Computed values

crystal & case & functional & remark & result \\
\hline
O vacancy with added Cl near the amorphous SiO$_{2}$/amorphous InGaZnO$_{4}$ interface (model 2) & depth in a-InGaZnO$_{4}$ = 1.2 Å, relative to interface 1 & HISS & one site in one model; not checked against measurements & binding energy (positive if bound) relative to a free Cl atom (charge +1 before and after) 4.38 eV; binding energy (positive if bound) relative to a free Cl atom (Fermi level at the CBM of amorphous InGaZnO4) 3.49 eV \\
Si dangling bond (backed by two O and one Si) with added Cl near the interface of SiO2 on Si(110) & depth in a-SiO$_{2}$ = 1.4 Å, relative to interface 1 & HISS & one site in one model; the site was built around H, so may be tight; a lower structure may be missing; not checked against measurements & binding energy (positive if bound) relative to a free Cl atom (charge 0 before and after) 4.13 eV; binding energy (positive if bound) relative to a free Cl atom (Fermi level at the VBM of Si) 3.36 eV; binding energy (positive if bound) relative to a free Cl atom (Fermi level at mid-gap of Si) 4.07 eV; binding energy (positive if bound) relative to a free Cl atom (Fermi level at the CBM of Si) 4.13 eV \\